DFT results

r2SCAN+rVV10 gives wurtzite Al0.75Sc0.25N doped with 16.7% La on the cation sites (stress-free, one quasi-random Al28Sc12La8N48 cell) (remark: not checked against measurements) a unit-cell edge length a of 3.364 angstrom and a c-axis lattice parameter of 5.207 angstrom. HSE06-D3(BJ)//r2SCAN+rVV10 predicts that the ligand transfer F* + BCl3 → Cl* + BFCl2, which hands Cl to a top Sc atom (originally bonded to 5 F) on ScF3(100) at its fivefold site (1.62 nm² cell) (remark: r2SCAN+rVV10 missed its lab check on barriers; a higher saddle may lie on the way; a lower path may exist; the saddle covers only a later part of the step) has an energy of the transition state relative to the isolated reactants of -0.86 eV. DD-r2SCAN predicts that interstitial carbon in β-trisilicon tetranitride (net spin 0 μB at charge +2 and 1 μB at charge +1) has a transition level ε(2+/+) measured from the VBM of 1.28 eV and a transition level ε(2+/+) measured down from the CBM of 5.67 eV. r2SCAN+rVV10 predicts that the reaction Si-CH3 + H2 → Si-H + CH4 of one molecule with one Si-CH3 bond in hydrogenated amorphous silicon-carbon alloy (a-SiC:H) with 42 at.% H (model composition Si40C44H60) (at one 1.88 Å bond picked as typical, with the attacked Si bonded to 4 C, and the leaving C to 3 H and 1 Si at angles of 109°, 112° and 113° to the bond) (remark: this method missed its lab check on reaction energies; the glass is a bond-switching model) has a Gibbs free energy of reaction at 25 °C with the byproduct released to the gas phase and each gas at 1 bar of -0.06 eV, a Gibbs free energy of reaction at 400 °C with the byproduct released to the gas phase and each gas at 1 bar of -0.13 eV and a Gibbs free energy of reaction at 900 °C with the byproduct released to the gas phase and each gas at 1 bar of -0.17 eV. LAK on r2SCAN geometries gives a Zn atom (neighbours O at 1.90, 2.00, 2.01, 2.10 and 2.49 Å; nearest metal Zn at 2.77 Å; 4.0 Å from the defect) at an O vacancy (charge +1; the missing O was bonded to 2 Ga and 1 Zn; nearest metals Ga at 1.6 Å, Zn at 1.8 Å, Ga at 2.0 Å, Ga at 3.3 Å and Ga at 3.4 Å) in amorphous In-Ga-Zn-O (In:Ga:Zn = 1:1:4) (remark: a learned potential made the glass; it may ionize in a larger cell; this form is never the stable one in HSE06) a s-orbital spin population in the atom's PAW sphere of 0.005 electrons, a l = 1 projected spin population in the atom's PAW augmentation sphere of 0.003 electrons and a d spin density integrated over the atom's PAW sphere of 0.000 electrons. r²SCAN predicts that the Σ11 (113)[1-10] symmetric tilt grain boundary in fcc Ir (pulled along its normal at 0 K with the lateral lattice held, 22-site bicrystal 2.7 Å across at its narrowest with boundaries 13 Å apart, 450 eV cutoff, strain counted from the clean bicrystal's length) (remark: not fully relaxed) has a largest void radius r_void to the nearest atomic center at ε = 9% of 2.6 angstrom and a largest lateral slip between neighbouring atoms (at 9% strain) of 1.5 Å. r²SCAN predicts that interstitial aluminum in ZB indium monophosphide (charge +3) has an Al self-force constant (same in all directions) of 7.7 eV/Å². RPBE on r2SCAN+rVV10 geometries predicts that an isolated Al atom on unsupported graphene with a divacancy whose rim has 4 C sites occupied by O (remark: not checked against measurements) has a cross-layer diffusion barrier from the global-minimum site of 1.48 eV. RPBE on r2SCAN geometries predicts that copper hopping between interstitial positions in columbium carbide (NbC) (space group Fm-3m) (remark: not checked against measurements; the ideal crystal is unstable in this method) has a barrier to long-range 3D migration of 2.26 eV and a formation energy of the highest transition state for Cu migration, referenced to bulk Cu of 7.79 eV. HSE gives phosphorus occupying an indium lattice site near the interface of HfO2 on In-terminated InP(001) (3.6 Å into the InP from interface 1, the upper cation-terminated (001) face of InP against HfO2, at a site bonded to 4 P) (remark: one site in one model; includes a wider rearrangement of the stack; its depth differs with its charge; this method missed its lab check) an effective Hubbard correlation energy U of the defect at charge +1 of -0.16 eV. LAK ΔSCF on r2SCAN geometries gives a Ga atom (with a share of the trapped electrons; neighbours O at 1.90, 1.91 and 2.06 Å; nearest metal Zn at 2.42 Å; 3.3 Å from the defect) at interstitial H (charge -1; as a hydroxyl; nearest metals Ga at 2.5 Å, Ga at 2.7 Å, In at 2.7 Å, Ga at 3.3 Å and Zn at 3.3 Å) in InGaZnO4 in a low-density amorphous state at 5.24 g/cm³ (remark: not checked against measurements; a learned potential made the glass; metals trap two of the electrons, and in HSE06 such forms are almost never as stable as charge +1; includes a lasting rearrangement of the glass; without the cell's charged background, about 0.2 eV higher per unit of positive charge) a core-electron binding energy shift ΔCEBE of Ga 2p from the Ga mean in the defect-free film of -0.32 eV. r2SCAN (VASP) predicts that N_Si at the (4,1) SF on (0001) in carborundum (SiC) (space group P6_3mc) (4H polytype, Zhdanov numbers counted towards the Si face, charge +1) (remark: not checked against measurements; uncertain by about 0.005 eV from the potential step across the fault) has an energy change on moving the guest from a bulk cubic site on its lower-energy side of the polar fault to the site nearest the fault plane (negative if bound) of 0.121 eV and an energy change on moving the guest from a bulk cubic site on its lower-energy side of the polar fault to the lowest-energy site near the fault (negative if bound) of -0.018 eV. PBE0-D3(BJ) predicts that the gas-phase reaction LiCp + H2O → Li(OH) + CpH (remark: not checked against measurements) has a ΔrH(298 K) of 93.1 kJ/mol and a ΔrS(298 K, 1 bar) of 23 J/(mol K). optB88-vdW//rev-vdW-DF2 gives the formation of 2 H* from surface-bound H2 on the (10-15) facet of Ru with C2H5 already adsorbed at an areal density of 5.9 nm⁻² (1.35 nm² cell) (remark: the same calculation in rev-vdW-DF2 missed its lab check on clean surfaces' barriers; the barrier may be too high, as the path starts above the reactants' lowest state; counts from the reactant's rearranged layer; the top may be too high, as its layer is in a higher form than the reactant's; the search may have missed a lower arrangement of the layer) an E_TS relative to the gas-phase reactant of 0.32 eV and a ΔE_a,app (covered − clean), with gas-phase reference states of 0.75 eV. optB88-vdW//rev-vdW-DF2 predicts that Si3H8* → SiH3SiHSiH3* + H* on the Si-terminated Mo3Si(110) surface (remark: not checked against measurements; an adsorbate has partly split) has an energy change of the surface reaction, each species adsorbed on its own of -0.10 eV. r2SCAN+rVV10 predicts that a single Si adatom on Ta(110) (remark: this method missed its lab check on barriers) has a ΔE_hop, easy direction of 0.797 eV. dielectric-dependent range-separated hybrid r2SCAN gives Al substitutional at the Ga site of freestanding single-layer GaTe (remark: the defect holds the carrier little better than the perfect sheet does; such values missed their lab check) a transition level ε(+/0) measured from the VBM of 0.06 eV, a transition level ε(+/0) measured down from the CBM of 2.78 eV and a (+1/0) charge transition level relative to the vacuum level of -6.03 eV. r2SCAN+rVV10 predicts that MeSO3H adsorbed on amorphous SiO2 with 4.1 Si-CH3 per nm² (coverage 0.69 per nm², intact) (remark: one small patch, and a learned potential made the glass) has a net QTAIM charge of the adsorbate of -0.04 e and a vacuum level shift upon adsorption of 0.48 eV. r²SCAN gives aluminium (Al) (space group Fm-3m) (under a constant hydrostatic pressure of 8 GPa, in tension along [111], other stresses relaxed, stress and strain counted from the hydrostatic state) (remark: past the first instability in r2SCAN) a transverse strain ε_[1-10] under an applied tensile strain of 35% of -4.0 %. r2SCAN+rVV10//rev-vdW-DF2 predicts that SiH3N(CH3)2 adsorbed on Si-terminated NbSi2(10-12) (remark: the same calculation in rev-vdW-DF2 missed its lab check; some starts fell apart, so it may be short-lived) has an adsorption energy E_ads (negative = bound) of -1.84 eV and a formation energy referenced to gas-phase CH4, NH3, SiH4 and H2 of 0.02 eV. one-shot HSE06 on r2SCAN+rVV10 orbitals and geometries gives a freestanding (100)-oriented monoclinic HfO2 (P21/c) thin film with a thickness of 6 cation layers (with 2 NH3 taken up on each face per 27 Å² cell) (remark: not checked against measurements; sensitive to the arrangement of H; the k-mesh can miss a band edge) an ionization energy averaged over both surfaces of 5.24 eV. PBEsol ΔSCF on r2SCAN+rVV10 geometries predicts that a C atom (bonded to 2 H and 2 C; C-C 1.50 to 1.53 Å; one of 2 alike) of gaseous cyclohexene (isolated molecule) has a C 1s BE (vs. E_vac, one-point calibration to experiment) of 290.56 eV and a ΔE_B(C 1s) relative to C bound to 4 H in CH4(g) of -0.28 eV. LAK on r2SCAN geometries gives an O atom (bonded to 3 In and 1 Ga at 1.84 to 2.50 Å) in amorphous In-Ga-Zn-O (In:Ga:Zn = 2:1:2) (defect-free, quenched sample 3) (remark: such values missed their lab check; a learned potential made the glass) a ¹⁷O QCC (C_Q) of -4.26 MHz. PBEsol (partly with r2SCAN force constants) + T-matrix and Boltzmann transport predicts that substitutional lanthanum on the aluminum site in cubic aluminium arsenide (neutral, 1e20 defects/cm³) (remark: the same calculation in r2SCAN missed its lab check; from a small supercell, whose images affect the defect strongly) has a phononic thermal conductivity k_ph at 200 K of 26.4 W/m-K, a phononic thermal conductivity k_ph at 400 K of 17.6 W/m-K and a phononic thermal conductivity k_ph at 600 K of 13.2 W/m-K.